DFT results

| Compound | Space group | Case | Functional | Total magnetic moment per atom [μB per atom] |
|---|---|---|---|---|
| MnNiPtSc | F4̄3m, no. 216 | constrained to the ScMnRhPt lattice | r2SCAN+SOC | 1.2 |